Calculated properties

MnFe2Pt3 in P4/mmm by PBEsol (remark: not the ground state) -> elastic constant C44 95.64 GPa, largest spin moment on one atom 3.758 μB
GaScTa in #129 by r2SCAN -> Drude plasma energy (mean over directions) 3.646 eV, Drude plasma energy (in the basal plane) 4.428 eV, Drude plasma energy (along c) 0.805 eV, resistivity times mean free path, ρλ (mean over directions) 21.49 10⁻¹⁶ Ω m², resistivity times mean free path, ρλ (in the basal plane) 14.74 10⁻¹⁶ Ω m², resistivity times mean free path, ρλ (along c) 254.1 10⁻¹⁶ Ω m²
NiAsTe in Pmn21 by TM -> calculated band gap 0.00 eV
Al₃AuCuNiZr₃ in #174 by EAM (force field) -> bulk modulus 109 GPa
NPtTa₃ in #47 by HSE06 -> calculated band gap 0.00 eV
ordered Cs₀.₂₅K₀.₂₅Rb₀.₅MgP in #107, (100)-plane biaxial strain: +1% by HSE06 -> calculated smallest direct gap 2.237 eV
Al₅Cu₃ in #42 by PBEsol -> density of states within about 0.2 eV of the Fermi level 0.316 states/eV per atom
TlMgGaCl6 in P312 by r2SCAN -> hole mass (harmonic mean over directions) 0.736 m_e
ordered In₁.₅Ga₁.₅As₂Bi in #156 by PBEsol -> elastic constant C33 90.31 GPa, elastic constant C44 18.83 GPa, Poisson's ratio (Hill average) 0.312, longitudinal speed of sound in a polycrystal 3.579 km/s, transverse speed of sound in a polycrystal 1.871 km/s, elastic Debye temperature 204.4 K
Al3NP2 in P3m1 by PET-MAD-S 1.6+D3(BJ) (machine-learned potential) -> lowest optical phonon at the zone centre (negative if imaginary) 100.5 cm⁻¹
AuGaZn₂ in #123 by vdW-DF3-opt1 -> calculated band gap 0.00 eV
Ba2MnO2Cl2 in I4/mmm, on the lattice of Sr2MnO2Cl2 by PBEsol+DMFT -> largest lasting moment of a d shell in the paramagnet 4.785 μB, largest instantaneous moment of a d shell 4.807 μB
Al₂As₂InP in #71 by LDA -> volume 18.5 Å³/atom
ordered Mg₀.₂₅Zn₀.₇₅ZrRh in #107, uniaxially strained by -0.8% along [001] by HSE06 -> density of states within about 0.4 eV of the Fermi level 0.448 states/eV per atom, energy relative to the unstrained cell 0.376 meV/atom, uniaxial stress, positive in tension -1.047 GPa
Al₂B₄PSb₅ in #156 by HSE06 (remark: doubtful: it includes the strain energy of another functional's geometry) -> formation energy 0.17 eV/atom
Ti2RuAgAl2 in P-6m2 by SCAN+rVV10 -> density of states within about 0.2 eV of the Fermi level 0.565 states/eV per atom
GeO₅Sr₃ in #215, at a pressure of 20 GPa by LDA -> volume 13.7 Å³/atom
W2NbIr in Ama2 by HSE06 -> volume 15.9 Å³/atom
Cs₃CuF₆ in #2, at a pressure of 4 GPa by PBEsol -> net magnetic moment 0.20 μB/atom
ordered Ga₂GeTe₀.₅Se₀.₅ in #82 by PBEsol -> transverse speed of sound in a polycrystal 2.428 km/s, elastic Debye temperature 275.0 K
Zn2Al in I4/mmm by vdW-DF3-opt2 -> density of states within about 0.2 eV of the Fermi level 0.269 states/eV per atom, mean Fermi velocity 13.38 10⁵ m/s
O₄V₂Zn in #227 by PBEsol+DMFT (remark: not the ground state) -> calculated band gap 0.45 eV
ordered RbNa₀.₅Li₀.₅S in #115 by HSE06 -> calculated smallest direct gap 3.812 eV
ordered Mg₀.₅Zn₀.₅Sc in #99 by PBEsol -> elastic constant C13 44.98 GPa, elastic constant C33 96.03 GPa, elastic constant C44 58.30 GPa, Drude plasma energy (mean over directions) 3.740 eV, Drude plasma energy (in the basal plane) 4.182 eV, Drude plasma energy (along c) 2.642 eV